Compound, Case, Theory, Remark, "Energy change from the stoichiometric interface (relative to F2 at 0 K, uncorrected) [eV per F added]"
a shorted capacitor of polar (Pca21) HfO2 (001) between Ti-ended TiN(111) electrodes, "8 cation planes thick, rock-salt TiN strained to fit the film, abrupt single-domain model, polarization counted from cubic fluorite, with 1/2 F added for each outermost cation at its top interface, polarized toward the top interface", spin-polarized r2SCAN+rVV10 on geometries relaxed without spin, not checked against measurements; includes any change in the interface's reconstruction, -5.15
a shorted capacitor of polar (Pca21) ZrO2 (001) between Mo(110) electrodes, "8 cation planes thick, bcc Mo strained to fit the film, abrupt single-domain model, polarization counted from cubic fluorite, with 1/2 F added for each outermost cation at its top interface, polarized toward the top interface", RPBE on r2SCAN+rVV10 geometries, not checked against measurements; includes any change in the interface's reconstruction, -3.68